Task: estimate the TPSS result for SnWO5 (tin tungsten oxide) (Pmn21).
Answer: electron effective mass 0.59 electron masses